* tetragonal UPS (P4/nmm), neutral phosphorus vacancy, simulation box of 24 atoms: HSE12 (remark: doubtful) total spin moment ms of the cell 20.09 Bohr magnetons
* rhombohedral SnGe₃ (R3m), germanium-site phosphorus (next to 4 Ge), dopant: P, 8.33%: r2SCAN density of states N(E) averaged over approximately EF ± 0.4 eV 0.158 states/eV per atom
* tetragonal TiNb₂Ru₃ (P4/mmm): PBEsol bulk elastic modulus 249 GPa
* VSn2Pt2Se10 (P-3m1), neutral V interstitial, 45-atom cell: LDA density of states N(E) averaged over approximately EF ± 0.4 eV 0.434 states/eV per atom, degree of spin polarisation around EF 46.58 %, total spin moment ms of the cell 6.684 Bohr magnetons, maximum local spin moment 1.752 Bohr magnetons